Computed values

A neutral Ba-on-La antisite defect (BaLa) in BaLaPd2Sb2 [P-3m1] (supercell size: 24 atoms, reference: pure elements) was studied in PET-OMat-S (machine-learned potential), where its E_f equals 1.1 eV.
A neutral missing Cl atom (VCl) in cubic cesium cadmium chloride (supercell size: 35 atoms, reference: pure elements) was studied in MACE-MPA-0 (machine-learned potential), where its E_f equals 1.5 eV.
Within LDA, a neutral missing Zn atom (VZn) (5-fold site) in Sr2Zn3Ga4Si [P-4m2] (supercell size: 30 atoms, reference: pure elements) (remark: doubtful: it includes the strain energy of another functional's geometry) is found to have an E_f of 1.0 eV.
Within r2SCAN, a neutral Ti vacancy (11-fold site) in Ti3Bi [C2] (32-atom cell, Ti-rich) is found to have an E_f of 1.9 eV.
A neutral missing Hf atom (VHf) (8-fold site) in Hf5Pt3 [P6_3/mcm] (32-atom simulation cell, Pt-rich chemical potentials) was studied in MS-PBEl (remark: doubtful: it includes the strain energy of another functional's geometry), where its E_f equals -0.1 eV.
Within HSE06, a neutral missing In atom (VIn) in Hf6PtIn2 [P-62m] (supercell size: 27 atoms, reference: pure elements) (remark: doubtful: it includes the strain energy of another functional's geometry) is found to have an E_f of 2.7 eV.
A neutral missing Ag atom (VAg) in β-silver cadmium iodide [I-42m] (supercell size: 35 atoms, reference: pure elements) was studied in PBEsol, where its E_f equals 0.9 eV.
Within vdW-DF-C09, a neutral Li interstitial in Zn7Se5Te2 [R3m] (42-atom cell, from the pure elements) (remark: doubtful: it includes the strain energy of another functional's geometry) is found to have an E_f of 0.3 eV.
A neutral Pt-on-Pu antisite in PuPt2 [Fd-3m] (24-atom cell, Pt-rich) was studied in r2SCAN (remark: doubtful: it includes the strain energy of another functional's geometry), where its E_f equals -1.9 eV.
Within r2SCAN, neutral C at an interstitial site (C_i) in Y8GeAs3Te3 [R-3m] (supercell size: 30 atoms, reference: pure elements) is found to have an E_f of -0.5 eV.
Within LDA, a neutral In self-interstitial (In_i) in Sc6In2O [Fm-3m] (supercell size: 36 atoms, reference: pure elements) (remark: doubtful: it includes the strain energy of another functional's geometry) is found to have an E_f of 1.8 eV.
A neutral Te self-interstitial (Te_i) in Y6ZnTe3S2 [C2/m] (supercell size: 36 atoms, reference: pure elements) was studied in PET-OMAD-S (machine-learned potential) (remark: doubtful: a label or description may not fit the structure that was computed), where its E_f equals 0.7 eV.
Within LDA, a neutral Se-on-Ni antisite defect (SeNi) (4-fold site) in AgNi5Se8 [I-4m2] (supercell size: 28 atoms, reference: pure elements) (remark: doubtful: it includes the strain energy of another functional's geometry) is found to have an E_f of 0.5 eV.
A neutral Mg-on-Zn antisite defect (MgZn) in Mg2CoZn3 [R-3m] (supercell size: 24 atoms, reference: pure elements) was studied in r2SCAN, where its E_f equals 0.7 eV.
Within SevenNet-l3i5 (machine-learned potential), a neutral Ba vacancy in Ba2RuAlO6 [Fm-3m] (30-atom cell, from the pure elements) (remark: not the ground state) is found to have an E_f of 7.3 eV.
Within PET-OMat-S (machine-learned potential), a neutral missing vanadium atom (Va_V) in Hf3VAl2C2 [P3m1] (supercell size: 32 atoms, reference: pure elements) is found to have an E_f of 4.0 eV.
Within SOGGA11, a neutral Sc vacancy (site 1 of 2) in Sc4SnC2Sb [P-6m2] (32-atom cell, from the pure elements) (remark: doubtful) is found to have an E_f of 5.4 eV.
Within HSE06, a neutral Au-on-Al antisite defect (AuAl) in YAu8Al4 [P-1] (supercell size: 26 atoms, reference: pure elements) (remark: doubtful: it includes the strain energy of another functional's geometry) is found to have an E_f of 0.8 eV.
A neutral O vacancy in LiAlO2 [I41/amd] (40-atom cell, from the pure elements) was studied in revTPSS (remark: doubtful: it includes the strain energy of another functional's geometry), where its E_f equals 6.9 eV.
Within LDA, a neutral Ga self-interstitial (Ga_i) in Ga6NAs4Sb [Cm] (supercell size: 36 atoms, reference: pure elements) (remark: doubtful: it includes the strain energy of another functional's geometry) is found to have an E_f of 0.4 eV.
A neutral missing Zn atom (VZn) (next to 6 Hf, 1 In and 4 Zn) in Hf2Zn3In [Fmmm] (supercell size: 36 atoms, reference: pure elements) was studied in PET-OMAD-S (machine-learned potential), where its E_f equals 1.6 eV.
Within PBEsol, a neutral missing Fe atom (VFe) (site 1 of 2) in Sr2LaFe3O9 [P-3m1] (supercell size: 45 atoms, reference: pure elements) is found to have an E_f of 3.5 eV.
Within TM, a neutral Ga self-interstitial (Ga_i) in WGa4 [Im-3m] (25-atom simulation cell, W-rich chemical potentials) (remark: doubtful: it includes the strain energy of another functional's geometry) is found to have an E_f of 0.2 eV.
A neutral missing Al atom (VAl) in Sr3AlO4H [I4/mcm] (supercell size: 36 atoms, reference: pure elements) was studied in MACE-MPA-0+D3(BJ) (machine-learned potential), where its E_f equals 7.4 eV.
A neutral Co interstitial in NbCo2Te3 [P21/m] (24-atom cell, from the pure elements) was studied in r2SCAN+rVV10, where its E_f equals 0.4 eV.
Within rVV10, a neutral missing Te atom (VTe) in ZrNbSe2Te2 [P2/m] (supercell size: 24 atoms, reference: pure elements) is found to have an E_f of 2.0 eV.
A neutral B interstitial in CrPd4Au4 [I4/mmm] (27-atom cell, from the pure elements) was studied in MACE-MPA-0 (machine-learned potential) (remark: not the ground state), where its E_f equals -0.2 eV.
A neutral Sc-on-Sn antisite defect (ScSn) in MgSc2Sn [P4/mmm] (supercell size: 32 atoms, reference: pure elements) was studied in r2SCAN, where its E_f equals 2.6 eV.
A neutral Al-on-Nb antisite defect (AlNb) (14-fold site) in Nb3Ru4Al [P4/mmm] (supercell size: 32 atoms, reference: pure elements) was studied in vdW-DF3-opt2 (remark: doubtful: it includes the strain energy of another functional's geometry), where its E_f equals -1.6 eV.
Within SevenNet-l3i5 (machine-learned potential), a neutral O interstitial in ScCu9Al2 [C2/m] (36-atom cell, from the pure elements) is found to have an E_f of -2.4 eV.
A neutral Cs self-interstitial (Cs_i) in Cs2Y2S3Te [P3m1] (supercell size: 32 atoms, reference: pure elements) was studied in HSE06, where its E_f equals 3.6 eV.
A neutral missing Cl atom (VCl) in Rb2ReCl6 [Fm-3m] (supercell size: 36 atoms, reference: pure elements) was studied in r2SCAN+D3(BJ)-ATM (remark: not the ground state; doubtful: it includes the strain energy of another functional's geometry), where its E_f equals 3.1 eV.